First-principles data

With r2SCAN, we obtain for B6 C1 Hf7 N2 [Cmmm] a field gradient Vzz (C) of -1.04 ×10²¹ V/m², a field gradient's asymmetry (C) of 0.52, a field gradient Vzz (N) of -2.18 ×10²¹ V/m², a field gradient's asymmetry (N) of 0.25, a quadrupole coupling size (N) of 1.08 MHz and a highest NQR line (N) of 0.877 MHz.

Calculations on Bi1 Lu3 O3 [C2/m] with r²SCAN shifted to the HSE06 gap+SOC yield a theoretical onset above band gap of 0.50 eV, an onset of direct absorption at 10 per μm of 1.50 eV, a direct absorption at 589 nm of 12 per μm and an efficiency of an ideal solar cell 0.5 μm thick by direct absorption of 10.1 %.

Calculations on Ba4 Cu1 Ru1 Zn2 [P-6m2] with r²SCAN+rVV10 yield a field gradient Vzz (Ru) of 4.46 ×10²¹ V/m², a field gradient's asymmetry (Ru) of 0.00, a quadrupole coupling size (Ru) of 49.6 MHz, a highest NQR line (Ru) of 14.9 MHz, a field gradient Vzz (Cu) of 4.63 ×10²¹ V/m² and a field gradient's asymmetry (Cu) of 0.00.

With r²SCAN+U, we obtain for Cl6 In1 Mn1 Pu1 [P-31c] a quadrupole coupling size (In) of 16.6 MHz, a highest NQR line (In) of 2.75 MHz, a field gradient Vzz (Cl) of -5.47 ×10²¹ V/m², a field gradient's asymmetry (Cl) of 0.36, a quadrupole coupling size (Cl) of 10.8 MHz and a highest NQR line (Cl) of 5.52 MHz.